DFT results

amorphous oxide of In and Zn in the atomic ratio 2:1, In atom (neighbours O at 2.08, 2.08, 2.09 and 2.16 Å; nearest metal In at 3.17 Å; 2.12 Å from the defect) at an O vacancy (charge +1; the missing O was bonded to 3 In; nearest metals In at 1.9 Å, In at 2.1 Å, In at 2.2 Å, Zn at 3.5 Å and Zn at 3.6 Å) | LAK on r2SCAN geometries (remark: a learned potential made the glass; the structure isn't a minimum in HSE06; it may ionize in a larger cell; this form is never the stable one in HSE06) | l = 0 component of the spin population in the atom's PAW augmentation sphere: 0.016 electrons | p-projected spin density integrated over the atomic PAW sphere: 0.011 electrons | d spin density integrated over the atom's PAW sphere: 0.006 electrons
a-InGaZnO4 obtained at a quenching rate of 270 K ps⁻¹, In atom (neighbours O at 2.11, 2.15, 2.18, 2.29 and 2.55 Å; nearest metal In at 2.83 Å; 4.73 Å from the defect) with the most spin in its sphere at an O vacancy holding one H (charge 0; as H on metal; the missing O was bonded to 1 In, 1 Ga and 1 Zn; nearest metals Zn at 1.4 Å, Ga at 2.0 Å, In at 3.0 Å, In at 3.2 Å and Ga at 3.3 Å) | LAK on r2SCAN geometries (remark: a learned potential made the glass; it may ionize in a larger cell; this form is never the stable one in HSE06) | l = 0 component of the spin population in the atom's PAW augmentation sphere: 0.109 electrons | p-projected spin density integrated over the atomic PAW sphere: 0.074 electrons | d spin density integrated over the atom's PAW sphere: 0.006 electrons
amorphous multicomponent oxide with In, Ga and Zn cations in a mole ratio of 1:3:2, O atom (neighbours Ga at 1.84 Å (which has 3 O), Ga at 1.92 Å (5 O), Zn at 2.12 Å (4 O), In at 2.58 Å (6 O); 3.24 Å from the defect) at an O vacancy (charge +1; the missing O was bonded to 2 Ga and 1 Zn; nearest metals Ga at 1.9 Å, Ga at 1.9 Å, Zn at 2.8 Å, Ga at 3.2 Å and Ga at 3.3 Å) | LAK on r2SCAN geometries (remark: a learned potential made the glass; this form is never the stable one in HSE06) | l = 0 component of the spin population in the atom's PAW augmentation sphere: 0.003 electrons | p-projected spin density integrated over the atomic PAW sphere: 0.080 electrons
amorphous oxide of Ga and Zn in the atomic ratio 2:1, O atom (neighbours Ga at 1.84 Å (which has 3 O), Ga at 1.87 Å (4 O), Zn at 1.91 Å (4 O); 2.87 Å from the defect) at an O vacancy (charge +1; the missing O was bonded to 2 Ga and 1 Zn; nearest metals Ga at 1.7 Å, Ga at 1.8 Å, Zn at 2.2 Å, Zn at 3.0 Å and Ga at 3.0 Å) | LAK on r2SCAN geometries (remark: a learned potential made the glass; this form is never the stable one in HSE06) | l = 0 component of the spin population in the atom's PAW augmentation sphere: 0.004 electrons | p-projected spin density integrated over the atomic PAW sphere: 0.049 electrons